DFT results

Q: What does DFT-PBEsol give for C on S's site next to Re on Mo's site in 2H-MoS2 (space group P63/mmc) (2H polytype, at the measured lattice, charge +1, Cs symmetry)?
A: The length of the defect's C-Re bond is 2.003 Å.